## Al2CoTi [P4/mmm]
mBEEF results
electronic density of states near the Fermi level (within about 0.2 eV): 0.630 states/eV per atom
mean carrier speed at the Fermi energy: 3.695 10⁵ m/s